{"compound": "CsGeO6Cl", "space_group": "P312, #149", "method": "vdW-DF3-opt2", "remark": "doubtful", "hole mass (harmonic mean over directions) [m_e]": 5.274}